Computed values

YThTeBr5 (Pm) by r2SCAN+rVV10 -> net magnetization 0.00 μB per atom
AgCuFe2Te4 (Pm, no. 6) by hybrid DFT (HSE06) -> theoretical band gap Eg 0.90 eV
Li2PbGeS4 (I-42m, no. 121) by DFT (PBE) -> volume per atom 21.4 Å3/atom
Ti2Ta7O9 (C2/m, no. 12) by DFT (PBE) -> formation enthalpy -2.11 eV/atom
TlLuZr3S8 (P-3m1, no. 164) by r2SCAN+rVV10 -> elastic shear modulus 17 GPa, Young's modulus 43 GPa
LuCo5Pd4 (I4/mmm) by DFT (r2SCAN) -> formation enthalpy -0.34 eV/atom
LuCoGaO4 (R3m) by r2SCAN+U -> mass per unit volume 7.27 g/cm^3, formation energy with respect to competing phases 23 meV per atom
V3WMn8Al2Si2 (P4/mmm, no. 123) by DFT (r2SCAN) -> net magnetization 1.18 μB per atom